Calculated properties

Compound & Symmetry & Functional & Result & lab value \\
\hline
Mg$_5$Au$_3$In & No. 193 & r²SCAN & ⟨q$_{Bader}$⟩(Mg) 1.56 e; ⟨q$_{Bader}$⟩(Au) -2.56 e; ⟨q$_{Bader}$⟩(In) -0.10 e & - \\
ZrRh4Zn2Sn & P4/mmm & r²SCAN & mean imaginary part of the interband dielectric function from 800 to 2500 nm 30 & - \\
KSnS$_4$ & No. 14 & HSE06 & calculated E$_g$^dir 2.37 eV; calculated band-gap energy (incl. SOC) 2.31 eV; calculated smallest same-k valence-to-conduction gap with SOC 2.37 eV & band gap = 2.16 eV (monoclinic), band gap = 2.08 eV (monoclinic) \\
HfTi$_4$In$_3$ & No. 123 & r²SCAN & ρλ along the worst axis 45.5 ×10⁻¹⁶ Ω m² & - \\
CuAu$_6$Al & No. 65 & r²SCAN & ⟨q$_{Bader}$⟩(Cu) 0.40 e; ⟨q$_{Bader}$⟩(Au) -0.38 e; ⟨q$_{Bader}$⟩(Al) 1.91 e & - \\
Hg2SeBrCl & C2/m & r2SCAN+rVV10 & m$_e$* along b 0.20 m0; conduction-band effective mass 10° off the bc-plane normal 0.31 m0; electron effective mass along a direction 10° from [001] 0.51 m0 & - \\
Ba2Ni5Ge4 & C2/m & r²SCAN & bulk modulus B$_0$ 69 GPa & - \\
CrRhPt$_2$ & No. 139 & r²SCAN & ε$_1$ at 633 nm -14; imaginary permittivity ε″ at 633 nm 26 & - \\